Calculated properties

Within r2SCAN, YSb3Se6 (space group P21/m) is found to have a B$_{0}$ of 23 GPa. Within r2SCAN+rVV10, orthorhombic CdF₅InOZn (space group Pca2₁) is found to have a B$_{0}$ of 110 GPa.